DFT results

chalcopyrite CuAlTe2, biaxial ε_∥ = -0.8%, (001) plane | PBEsol+D3 | lowest optical phonon at the zone centre (negative if imaginary): 40.20 cm⁻¹
CaAlGeH (space group P3m1, #156) | LDA (VWN) | electron effective mass: 0.24 m_e
BaCaF4 (space group I41/amd), on the lattice of SrCaF4 | DFT (r2SCAN) | lowest optical phonon at the zone centre (negative if imaginary): 116.7 cm⁻¹
TiTa3 (space group P4/nmm, #129) | DFT (LDA) | density of states within about 0.2 eV of the Fermi level: 1.630 states/eV per atom
YGaAl2N4 (space group Pmm2, #25), +2.4% uniaxial strain parallel to [010] | hybrid DFT (HSE06) | lowest optical phonon at the zone centre (negative if imaginary): 137.1 cm⁻¹
Sc4In3N7 (space group R-3m, #166) | DFT (PBEsol) (remark: without LO-TO splitting) | highest zone-center phonon: 627 cm-1
Cu6AsN (space group Fm-3m, #225) | DFT (r2SCAN) | formation energy: 0.37 eV/atom
Hf2AlB6 (space group P6/mmm, #191) | MACE-MPA-0 (machine-learned potential) | elastic constant C44: 137.3 GPa | Poisson's ratio (Hill average): 0.198 | longitudinal speed of sound in a polycrystal: 6.492 km/s | transverse speed of sound in a polycrystal: 3.984 km/s | elastic Debye temperature: 618.1 K
CuGaSn (space group F-43m, #216) | DFT (r2SCAN) | density of states within about 0.2 eV of the Fermi level: 0.333 states/eV per atom | mean Fermi velocity: 11.87 10⁵ m/s | Drude plasma energy (mean over directions): 8.174 eV | resistivity times mean free path, ρλ (mean over directions): 9.272 10⁻¹⁶ Ω m²
MgRuPdIn (space group F-43m), -2.4% biaxial strain in the (111) plane, other dimensions held | DFT (r2SCAN) | lowest optical phonon at the zone centre (negative if imaginary): 169.9 cm⁻¹
Ag2SiSeTe2 (space group Cmc21) | GW (G₀W₀@r2SCAN) | calculated smallest direct gap: 1.397 eV
Ga2In5As2Sb5 (space group R3m, #160) | Hartree-Fock | calculated band gap: 5.12 eV
InBN2 (space group P-4m2, #115) | DFT (PBEsol) | highest zone-centre vibration of the computed cell: 881.1 cm⁻¹
Li2MgHgF6 (space group R3, #146) | r2SCAN+SOC | hole mass (harmonic mean over directions): 4.083 m_e
LaAgIn5 (space group P4/mmm) | DFT (PBEsol) | lowest optical phonon at the zone centre (negative if imaginary): 56.66 cm⁻¹ | resistivity from phonons at 300 K (in the basal plane): 18.11 μΩ cm | resistivity from phonons at 300 K (along c): 26.73 μΩ cm | electron-phonon coupling constant λ: 0.505 | electrons' mean free path at 300 K: 7.344 nm
Mg2Pd3Zn (space group P4/mmm, #123) | r2SCAN+rVV10 | formation energy: -0.67 eV/atom